First-principles data

Neutral Pb_Ge in PbGeO3 (R-3c, #167) (40-atom supercell, referenced to the pure elements) was studied in PBEsol+D3 (remark: doubtful: it includes the strain energy of another functional's geometry), where its ΔEf equals 3.29 eV.
A neutral S vacancy in Mg4SSe2Te (Cm) (32-atom cell, from the pure elements) was studied in MACE-MPA-0 (machine-learned potential), where its ΔEf equals 4.48 eV.
Neutral V_Al in Ga2AlPAs2 (I-4m2, #119) (30-atom supercell, referenced to the pure elements) was studied in LDA (remark: doubtful: it includes the strain energy of another functional's geometry), where its ΔEf equals 3.89 eV.
Neutral V_Al in zinc-blende AlP (F-43m, #216) (in the aluminum-rich limit, using a cell of 32 atoms) was studied in PET-OMat-S+D3(BJ) (machine-learned potential), where its ΔEf equals 5.41 eV.
Within PBE, neutral V_Te (site 2 of 5) in Hg4ZnTe5 (Cm, #8) (30-atom supercell, referenced to the pure elements) (remark: doubtful) is found to have a ΔEf of 1.44 eV.
Within MACE-MPA-0 (machine-learned potential), a neutral Mo-on-Se antisite (next to 3 W) in WMoSe4 (P-6m2) (24-atom cell, from the pure elements) (remark: doubtful: it includes the strain energy of another functional's geometry) is found to have a ΔEf of 4.14 eV.
A neutral Sr vacancy in SrGa2H2 (P-3m1) (30-atom cell, from the pure elements) was studied in r²SCAN+D4 (remark: doubtful: it includes the strain energy of another functional's geometry), where its ΔEf equals 4.04 eV.
Within SevenNet-0+D3(BJ) (machine-learned potential), neutral V_Y in fergusonite YNbO4 (C2/c, #15) (24-atom supercell, referenced to the pure elements) is found to have a ΔEf of 14.83 eV.
Within MACE-MPA-0 (machine-learned potential), neutral As_i in InAs (in the indium-rich limit, using a cell of 32 atoms) is found to have a ΔEf of 2.54 eV.
Neutral V_C (site 1 of 2) in TaC (P63mc, #186) (in the tantalum-rich limit, using a cell of 32 atoms) was studied in PBEsol, where its ΔEf equals 1.22 eV.
Neutral V_Zr in Ce2ZrS6 (P-3m1, #164) (36-atom supercell, referenced to the pure elements) was studied in MACE-MPA-0 (machine-learned potential), where its ΔEf equals 5.88 eV.
Neutral V_C in rock-salt NbC (Fm-3m, #225) (in the carbon-rich limit, using a cell of 54 atoms) was studied in SevenNet-l3i5 (machine-learned potential), where its ΔEf equals 0.09 eV.
Within PBE, neutral Ge_Mg in MgZnSiGeO6 (R3, #146) (40-atom supercell, referenced to the pure elements) is found to have a ΔEf of 5.19 eV.
Within r²SCAN, a neutral O interstitial in HfZr5N6 (P2/m) (24-atom cell, from the pure elements) is found to have a ΔEf of -0.60 eV.
Within PBEsol, neutral B_i in B2NP (R3m, #160) (28-atom supercell, referenced to the pure elements) is found to have a ΔEf of 1.91 eV.
Within PBEsol, neutral V_Ge (site 2 of 2) in Ge3N4 (P31c, #159) (in the nitrogen-rich limit, using a cell of 28 atoms) is found to have a ΔEf of 8.90 eV.